First-principles data

a rutile (110) TiO2/GeO2 SL (3 and 1 cation planes in turn, stress-free, space group Pmmm) was studied in DD-PBE0 on r2SCAN+rVV10 geometries (remark: not checked against measurements), where its theoretical band gap equals 2.99 eV.
the 180° domain wall on (31-40) in wurtzite CdSe (an IDB* with a kink every 3½ cells, whose step moves those kinks, at +3% biaxial strain across the polar axis) was studied in HSE06 on r2SCAN+rVV10 geometries (remark: not checked against measurements; small changes of the gap are unreliable), where its theoretical band gap (of a single domain, on the supercell's k-mesh) equals 1.37 eV, its theoretical band gap (with the walls, on the supercell's k-mesh) equals 1.37 eV, its valence band edge relative to a single domain's equals 0.02 eV and its conduction band edge relative to a single domain's equals 0.02 eV.
t-phase Hf0.5Zr0.5O2 (space group P42/nmc) with 3.12 cation% C (fully relaxed Zr16Hf15CO64 supercell, one special quasi-random structure) was studied in hybrid DFT (HSE06) (remark: not checked against measurements; the tetragonal cell is distorted, and is tetragonal only on average), where its theoretical band gap (counting any defect levels) equals 5.83 eV.
strontium-doped HfO2 in the polar Pca2_1 phase, Sr on 3.12% of cation sites with compensating V_O on 1.56% of O sites (lattice-matched to the polar phase's (111) plane under -3% biaxial strain, own minimum-energy orientation, cation disorder from a single Hf31SrO63 SQS) was studied in HSE06 on r2SCAN+rVV10 geometries (remark: not checked against measurements), where its theoretical band gap (counting any defect levels) equals 5.28 eV.
Within HSE06 on r2SCAN+rVV10 geometries, wurtzite AlN containing 33.3 at.% lutetium relative to total cations (film orientation (0001), biaxial strain +3%, one Al32Lu16N48 SQS, switching path: uniform, via layered hexagonal) is found to have a theoretical band gap (at the transition state) of 2.57 eV.
monoclinic Hf0.5Zr0.5O2 (P21/c) with uncompensated O vacancies on 1.56% of O sites (lattice-matched to the polar phase's (111) plane under -2% biaxial strain, own minimum-energy orientation, cation disorder from a single Hf16Zr16O63 SQS) was studied in HSE06 on r2SCAN+rVV10 geometries (remark: not checked against measurements; the monoclinic phase is strongly distorted), where its theoretical band gap (counting any defect levels) equals 2.40 eV.
Within r2SCAN+rVV10, polar orthorhombic (Pca21) Hf0.5Zr0.5O2 with Sn on 12.5% of the cation sites (fully relaxed Hf14Zr14Sn4O64 supercell, one special quasi-random structure) (remark: not checked against measurements) is found to have a theoretical band gap (counting any defect levels) of 4.29 eV.
scandium-doped AlN, hexagonal BN-like polymorph with planarity enforced, 16.7% cation-site doping (lattice-matched in plane to wurtzite (0001), biaxially strained by +1%, one SQS supercell (Al40Sc8N48)) was studied in HSE06 on r2SCAN+rVV10 geometries (remark: this method missed its lab check), where its theoretical band gap (counting any defect levels) equals 3.21 eV.
Within hybrid DFT (HSE06), polar orthorhombic (Pca21) ZrO2 with Y on 3.12% of the cation sites and V on 3.12% of the cation sites (stress-free, one quasi-random Zr30YVO64 cell) (remark: not checked against measurements) is found to have a theoretical band gap (counting any defect levels) of 3.51 eV.
AlN with dual cation substitution by Mg (12.5%) and Zr (12.5%) in the layered-hexagonal (h-BN-type) phase, layers held planar (fully relaxed Al36Mg6Zr6N48 supercell, one special quasi-random structure) was studied in HSE06 on r2SCAN+rVV10 geometries (remark: this method missed its lab check), where its theoretical band gap (counting any defect levels) equals 2.61 eV.
polar orthorhombic (Pca21) HfO2 with Sr on 6.25% of the cation sites and compensating vacancies on 3.12% of the O sites ((111) film at -2% biaxial strain, one quasi-random Hf30Sr2O62 cell) was studied in DFT (LDA) (remark: not checked against measurements), where its theoretical band gap (counting any defect levels) equals 3.77 eV.
Within r2SCAN+rVV10, wurtzite GaN containing 4.17 at.% boron relative to total cations (film orientation (0001), -1% biaxial strain, Ga46B2N48 simulation cell, one quasi-random structure) (remark: the same calculation in HSE06 missed its lab check) is found to have a theoretical band gap (counting any defect levels) of 2.51 eV.
Within HSE06 on r2SCAN+rVV10 geometries, ZrO2 (polar orthorhombic, Pca2_1) co-doped with La on 3.12% and Al on 3.12% of cation sites, with charge-compensating vacancies on 1.56% of the O sublattice (zero pressure, single Zr30LaAlO63 SQS realization, uniform (no nucleation or domain walls) switching through the tetragonal phase) is found to have a theoretical band gap (at the transition state) of 5.07 eV.
wurtzite GaN with Lu on 8.33% of the cation sites ((0001) film at +3% biaxial strain, one quasi-random Ga44Lu4N48 cell) was studied in r2SCAN+rVV10 (remark: the same calculation in HSE06 missed its lab check), where its theoretical band gap (counting any defect levels) equals 1.95 eV.
Within DFT-PBEsol, orthorhombic SrSnO3 (Pnma) (remark: this method missed its lab check) is found to have a theoretical band gap of 2.01 eV. As measured, it has a band gap of 4.16 eV.
Within HSE06 on r2SCAN+rVV10 geometries, neodymium-doped Hf0.5Zr0.5O2 in the polar Pca2_1 phase, Nd on 12.5% of cation sites with compensating V_O on 3.12% of O sites (zero pressure, single Hf14Zr14Nd4O62 SQS realization, uniform (no nucleation or domain walls) switching via Pbcm with through-plane O displacement past the cations) (remark: 4f levels left out) is found to have a theoretical band gap (at the transition state) of 4.73 eV.
an anti-aligned SnSe2-on-HfSe2 bilayer in the AbC BaC registry (stacking notation starts at the bottom, capitals mark anions, common in-plane lattice imposed on the layers) was studied in HSE06 on r2SCAN+rVV10 geometries (remark: not checked against measurements), where its theoretical band gap equals 1.18 eV.
Within HSE06 on r2SCAN+rVV10 geometries, wurtzite AlN containing 4.17 at.% erbium relative to total cations (zero stress, single Al46Er2N48 SQS, homogeneous polarization switching via the nonpolar h-BN-like phase) (remark: 4f levels left out) is found to have a theoretical band gap (at the transition state) of 4.39 eV.
a perovskite SrTiO3 supercell of 8 formula units with 1 Ti replaced by Y and another 1 by Nb (energetically preferred among sampled configurations, mechanically free, P1 structure) was studied in DFT-PBEsol (remark: not checked against measurements), where its theoretical band gap equals 2.22 eV.
Er-doped zinc-blende GaN (50% of cations replaced) (fully relaxed Ga24Er24N48 supercell, one special quasi-random structure) was studied in DFT-PBEsol (remark: the same calculation in HSE06 missed its lab check; 4f levels left out), where its theoretical band gap (counting any defect levels) equals 1.66 eV.
Within rev-vdW-DF2, few-layer WS2 (N = 4, stacking order AbA BcB CbC AcA) (stacking written from the bottom layer up, anion sites capitalized) (remark: not checked against measurements) is found to have a theoretical band gap of 1.12 eV.
Within DFT (r2SCAN), t-phase ZrO2 (space group P42/nmc) with 6.25 cation% Ti (fully relaxed Zr30Ti2O64 supercell, one special quasi-random structure) (remark: not checked against measurements) is found to have a theoretical band gap (counting any defect levels) of 3.84 eV.
Within HSE06 on r2SCAN+rVV10 geometries, wurtzite Ga0.75Sc0.25N containing 12.5 at.% lanthanum relative to total cations (unstressed, one Ga30Sc12La6N48 SQS, +P to −P along the lowest unconstrained path located, 48 f.u. switched) is found to have a theoretical band gap (at the transition state) of 2.95 eV.
HfO2 (polar orthorhombic, Pca2_1) co-doped with Y on 6.25% and Si on 3.12% of cation sites, with charge-compensating vacancies on 1.56% of the O sublattice (fully relaxed Hf29Y2SiO63 supercell, one special quasi-random structure) was studied in hybrid DFT (HSE06) (remark: not checked against measurements), where its theoretical band gap (counting any defect levels) equals 5.66 eV.